We ran optB86b-vdW on a bilayer of H-WSTe (S-W-Te from the bottom) sliding from AbA BaB to AbA CbC stacking (sites labeled bottom to top, uppercase for anions and lowercase for cations) (remark: not checked against measurements) and found that its lattice constant (fixed at the monolayer value) is 3.343 Å.

We ran r²SCAN on interstitial oxygen near the interface between amorphous Al₂O₃ and the underlying amorphous InGa₃Zn₂O₈ (d = 5.8 Å from interface 1 into the a-InGa₃Zn₂O₈, bonded to 1 O (charge +2), bonded to 1 Ga, 2 In and 1 Zn (charge -2)) (remark: one site in one model; the glass itself may hold the carrier; the defect moves or rebonds away from this site; the same calculation in HSE06 missed its lab check) and found that its thermodynamic charge-state transition energy (+1/0) measured from the valence band top of amorphous InGa₃Zn₂O₈ is 0.26 eV.

We ran PW6B95-D3(BJ)//ωB97X-D3(BJ) on the reaction of SiH₃Br with H₂ to form SiH₄ and HBr in the gas phase and found that its enthalpy change of the reaction at 298 K is 73.3 kJ mol⁻¹.

When an O atom (neighbours Ga at 1.89 Å (which has 4 O), Zn at 2.08 Å (4 O), In at 2.15 Å (5 O), In at 2.18 Å (6 O); 2.64 Å from the defect) at an O vacancy holding one H (charge +1; as H on metal; the missing O was bonded to 2 In and 2 Zn; nearest metals Zn at 1.7 Å, Zn at 1.8 Å, In at 2.5 Å, In at 2.7 Å and Zn at 3.6 Å) in In-Ga-Zn oxide (amorphous, 3:1:1 metal atomic ratio) is calculated with HSE06 ΔSCF on r2SCAN geometries (remark: not checked against measurements; a learned potential made the glass; without the cell's charged background, about 0.2 eV higher per unit of positive charge), the ΔBE(O 1s) relative to the O mean in the defect-free film is 0.68 eV.